Calculated properties

4H-SiC (P63mc), B on Si's site next to Be on Si's site, 4H polytype, charge -1, C1 symmetry, atom: the defect's B, with 4 C as neighbours
functional: r²SCAN
on-site force constant along the stiffest axis (all other atoms fixed): 24.5 eV/Å²
on-site force constant along the intermediate principal axis (all other atoms fixed): 17.3 eV/Å²
minimum principal value of the onsite force-constant tensor Φ_ii (all other atoms clamped): 7.46 eV/Å²